DFT results

| crystal | symmetry | case | functional | remark | result |
|---|---|---|---|---|---|
| bare monoclinic HfO2(-111) | - | N atom (in C4H12HfN2; bonded to 2 C and Hf, and to Hf of the surface) of the adsorbed product of the step Hf(NMe2)3* → Hf(NMe2)2* + NMe2* (earlier: Hf(NMe2)4 dissociates at its bond to NMe2), coverage 0.76 per nm² | r2SCAN+rVV10 | the product may have lower forms | bond length N-C 1.48 Å; bond length N-Hf 2.13 Å; bond length N-Hf (to the surface) 2.34 Å; height above the adsorbate-free surface's top heavy atom 1.2 Å |
| α-Al2O3 | R-3c | C on O's site next to N on O's site, charge 0, C1 symmetry | RPBE at r2SCAN's lattice | - | bond length N-C (at the defect) 1.558 Å |